rev-vdW-DF2 + harmonic transition-state theory gives O diffusion into the stepped Ru(10-15) surface (5 O adatoms per cell (4.9 per nm²), the least tightly bound one going from its lowest-energy adsorbed state to its lowest-energy absorbed state up to 2.15 Å deep, the rest staying on the surface) (remark: not checked against measurements) a log₁₀[k(200 °C)/s⁻¹] of -10.4, a log₁₀[k(300 °C)/s⁻¹] of -6.4 and a log₁₀[k(400 °C)/s⁻¹] of -3.5.